Computed values

YAgSnCl6 [P-31c]; r2SCAN+rVV10; energy of formation -1.72 eV per atom
La2Si3O9 [C2/m]; r²SCAN; elastic constant (C11) 357 GPa; elastic constant (C12) 127 GPa; elastic constant (C13) 128 GPa; elastic constant (C22) 301 GPa; elastic constant (C23) 105 GPa; elastic constant (C33) 210 GPa